Calculated properties

BaO$_{10}$Si$_{2}$Sr$_{5}$ in Fmm2, orthorhombic; HSE03 (remark: doubtful: it includes the strain energy of another functional's geometry); ΔE$_{mix}$ vs. I4/mcm Ba$_{3}$SiO$_{5}$ and I4/mcm Sr$_{3}$SiO$_{5}$ 19.45 meV/atom
AgBiIn$_{2}$NiSb in C2, monoclinic, at 2 GPa; MACE-MPA-0 (machine-learned potential) (remark: without LO-TO splitting); ω$_{max}$(Γ) 155 cm^-1
monoclinic Y2O3 in C2/m, +2.25% uniaxial strain along [100]; HSE; lowest zone-center optical phonon frequency (negative if imaginary) 93.21 cm^-1
RhPSe in P213; r²SCAN; computed minimum direct band gap 1.692 eV
AlGaSc in P4/nmm, tetragonal; GGA-PBEsol (remark: without LO-TO splitting); ω$_{max}$(Γ) 317 cm^-1
cobalt monosilicide (CoSi) in Pnma, orthorhombic; LDA; V/N 11.0 Å³ per atom
Br$_{5}$CsLi$_{3}$Rb in Cm, monoclinic; GW (G₀W₀@r2SCAN); computed minimum direct band gap 6.928 eV
AgGa$_{2}$NaS$_{4}$ in I$\bar{4}$, tetragonal; LDA; heat of formation -0.80 eV per atom